## VBO4 (space group I-4)
r²SCAN+U+rVV10 results
bulk modulus: 22 GPa